First-principles data

| Crystal | Symmetry | System | Functional | Result |
|---|---|---|---|---|
| oxygen | Cmcm | - | r²SCAN+rVV10 | V/N 11 Å3/atom |
| Bi₃Mo₄N₁₂Y | C2 | - | vdW-DF3-opt2 | E_f -0.3 eV/atom |
| Cu₂NiTaTi | P4/nmm | (110)-plane biaxial strain: -3.6% | mTASK | computed electronic band gap 0.0 eV |
| Nb₂Si₂Ta | P4/mbm | (110)-plane biaxial strain: -0.8% | PBEsol+DMFT | computed electronic band gap 0.0 eV |
| Pt2PbSn | Fdd2 | - | MACE-MPA-0 (machine-learned potential) | modulus of rigidity (Hill average) 31.76 GPa; polycrystalline Young's modulus (Hill) 86.24 GPa; ν_VRH 0.358; speed of sound (longitudinal, polycrystalline) 3.251 km s⁻¹; shear sound speed (polycrystalline) 1.530 km s⁻¹; Θ_D (elastic) 183.2 K |
| N₂Y | Fm3̄m | - | r2SCAN | V/N 14 Å3/atom |
| Cs₂O₂Pd | Immm | same cell size and shape as Rb₂PdO₂ | PBEsol | shear sound speed (polycrystalline) 2.265 km s⁻¹; Θ_D (elastic) 290.9 K |
| CuMoNbTi | Pmmm | (001)-plane biaxial strain: +1% | vdW-DF2 | N(E) within ~0.4 eV of E_F 0.974 states/eV per atom; ΔE vs. the undeformed cell 1.941 meV/atom; mean in-plane stress σ_∥ (positive = tensile) 1.976 GPa |